DFT results

crystal, space group, system, method, result, experiment
SrCuIn5, #107, -, r2SCAN, energy of formation -0.30 eV per atom, -
KMn3CuAs3, #99, -, r2SCAN, shear modulus 19 GPa; Young's modulus 49 GPa, -
Y3InN4, #156, -, r2SCAN, density 6.09 g/cm³; energy above competing phases 27 meV/atom; cohesive energy 5.71 eV/atom; states at Fermi level 0.08 per eV per atom, -
Ba2TaV3O3F18, #155, spin-paired calculation, HSE06, volume 43.8 Å³ per atom, -
MgTi3O4, #62, -, r2SCAN+U, volume 10.3 Å³ per atom, -
BiSi2Se6, #2, -, r2SCAN+rVV10, density 4.82 g/cm³; energy above competing phases 50 meV/atom; cohesive energy 3.56 eV/atom, -
MgFe3AlZrO9, #158, -, HSE06, computed least direct gap 3.05 eV, -
Co2SiO4, I-42d, -, r2SCAN, density 4.39 g/cm³; energy above competing phases 59 meV/atom; cohesive energy 5.56 eV/atom, "Co2SiO4 (olivine, Pnma): density 4.716 g/cm³ (X-ray)"
SrScIO6, #149, -, HSE06, computed least direct gap 4.59 eV, -
Ti3OsIr, #123, spin-paired calculation, r2SCAN, density 11.63 g/cm³; cohesive energy 6.62 eV/atom; states at Fermi level 0.373 per eV per atom, -
rutile germania, #136, -, "G0W0@r2SCAN, before the exciton", "computed band gap by G0W0, before the exciton 4.40 eV", -
Be2SnF8, #55, -, r2SCAN, volume 12.3 Å³ per atom, -